Calculated properties

| Compound | Symmetry | Functional | DMC correction to the cohesive energy [eV atom⁻¹] |
|---|---|---|---|
| KNaMg2Si4O10F2 | C2/m | diffusion Monte Carlo on cohesion (with LDA's fixed nodes, against r²SCAN) | 0.02 |
| BaSeF | C2/m | diffusion Monte Carlo on cohesion (with LDA's fixed nodes, against r²SCAN+rVV10) | -0.19 |
| zirconium nitride iodide (ZrNI) | R-3m | diffusion Monte Carlo on cohesion (with LDA's fixed nodes, against r²SCAN+rVV10) | -0.02 |
| potassium beryllium phosphate (KBePO4) | Pna2_1 | diffusion Monte Carlo on cohesion (with LDA's fixed nodes, against r²SCAN) | -0.06 |
| Ca2Mg2As2O | I4/mmm | diffusion Monte Carlo on cohesion (with LDA's fixed nodes, against r²SCAN+rVV10) | -0.33 |
| Sr3(BO3)P | P6_3/mmc | diffusion Monte Carlo on cohesion (with LDA's fixed nodes, against r²SCAN) | -0.12 |
| ScSbTe3 | R3m | diffusion Monte Carlo on cohesion (with LDA's fixed nodes, against r²SCAN+rVV10) | -0.15 |
| (H3O)I | R3m | diffusion Monte Carlo on cohesion (with LDA's fixed nodes, against r²SCAN+rVV10) | -0.06 |